Simulation summary

ThTe$_{2}$ (Immm, no. 71), ISPIN = 1 by r2SCAN+rVV10 -> E$_{f}$ -1.41 eV/atom
AcGaGe (P6/mmm) by DFT-r2SCAN -> magnetic moment 0.00 μB per atom
Ba$_{2}$NiNbO$_{6}$ (Fm$\bar{3}$m, no. 225) by DFT-r2SCAN -> calculated band-gap energy 0.00 eV
Ca$_{26}$CrS$_{27}$ (I4/mmm, no. 139) by DFT-r2SCAN (remark: the magnetic order is undecided) -> magnetic moment 0.07 μB per atom
CsLiY$_{2}$O$_{4}$ (P6$_{3}$/mmc, no. 194) by DFT-r2SCAN -> cell volume per atom 16.8 Å³ per atom
−1% strained Si(111) with a mixed 2:1 Cl/NC termination by DFT-PBEsol (remark: counted from the hydrogen-terminated face) -> surface stress change -0.257 N/m
CrTiO$_{5}$ (Cmc2$_{1}$, no. 36) by r2SCAN+rVV10 -> E$_{f}$ -2.41 eV/atom
PtSnO4 (P21/c) by r2SCAN+rVV10 -> E$_{f}$ -1.30 eV/atom